{"compound": "AuCaO6Pt2", "space_group": "Cmmm", "method": "r2SCAN", "ε2^inter(0.5 eV)": 5.4, "ε2^inter(0.75 eV)": 2.4, "ε2^inter(1 eV)": 0.45, "ε2^inter(1.25 eV)": 0.72, "ε2^inter(1.5 eV)": 0.97, "ε2^inter(2 eV)": 2.8}
{"compound": "CoFe9Mn3", "space_group": "P1", "method": "r2SCAN", "Mn 3d PDOS per atom integrated over occupied states": 5.7, "centre of gravity of the occupied Mn 3d states with respect to the Fermi energy [eV]": -2.58, "Fe 3d PDOS per atom integrated over occupied states": 6.8, "centre of gravity of the occupied Fe 3d states with respect to the Fermi energy [eV]": -2.43, "Co 3d PDOS per atom integrated over occupied states": 7.7, "centre of gravity of the occupied Co 3d states with respect to the Fermi energy [eV]": -2.75}